Computed values

When V₃SnAg₂S₆ in P6̄2m is calculated with r2SCAN, the per-atom electron population of the occupied V(3d) states is 3.9, the centre of gravity of the occupied V 3d states with respect to the Fermi energy is -2.43 eV, the per-atom electron population of the occupied S(3p) states is 4.5 and the centre of gravity of the occupied S 3p states with respect to the Fermi energy is -4.02 eV.
When Hf4Pd15In in P4/mmm is calculated with r2SCAN, the interband part of Im ε(ω) at a photon energy of 3 eV is 22 and the interband part of Im ε(ω) at a photon energy of 5 eV is 8.0.
When Al₄CoFeY₂ in Amm2 is calculated with r2SCAN, the ρλ along the worst axis is 37.9 ×10⁻¹⁶ Ω m².
When Ni₂TaTe₂S in P2₁/m is calculated with r2SCAN+rVV10, the ⟨q_Bader⟩(Ni) is 0.00 e, the ⟨q_Bader⟩(Ta) is 1.49 e, the ⟨q_Bader⟩(Te) is -0.35 e and the ⟨q_Bader⟩(S) is -0.77 e.
We ran r2SCAN on KNaB12H12 in P1 and found that its hole effective mass at 19° from the a axis is 6.0 m_e, its hole effective mass at 17° from [11̄0] is 14 m_e and its effective mass of holes at 12° to the ab-plane normal is 28 m_e.
We ran r2SCAN on Sn₂Mn₆CN in P4/mmm and found that its stiffness coefficient c11 is 195 GPa, its stiffness coefficient c12 is 46.0 GPa, its stiffness coefficient c13 is 51.2 GPa, its stiffness coefficient c33 is 204 GPa, its stiffness coefficient c44 is 56.4 GPa and its stiffness coefficient c66 is 48.8 GPa.
When La2Pd3PtSn2 in P3m1 is calculated with r2SCAN, the stiffness coefficient c11 is 165 GPa, the stiffness coefficient c12 is 88.3 GPa, the stiffness coefficient c13 is 65.3 GPa, the stiffness coefficient c33 is 99.4 GPa, the stiffness coefficient c44 is 32.6 GPa and the stiffness coefficient c14 is -0.6 GPa.
We ran r2SCAN+rVV10 on InLiRb₂P₂ in Ibam and found that its Li quadrupolar coupling constant CQ (absolute value) is 0.090 MHz, its maximum lithium nuclear quadrupole resonance (NQR) frequency is 0.049 MHz, its main component Vzz of the EFG tensor at In is -1.75 ×10²¹ V/m², its quadrupole asymmetry parameter for indium is 0.17, its In quadrupolar coupling constant CQ (absolute value) is 32.8 MHz and its maximum indium nuclear quadrupole resonance (NQR) frequency is 5.45 MHz.